First-principles data

Crystal	Symmetry	Method	Energy of formation [eV/atom]
Fe3Pd4	C2/m	PBEsol	0.0
monoclinic In$_{2}$NbSbO$_{8}$	P2, monoclinic	PBEsol	-1.9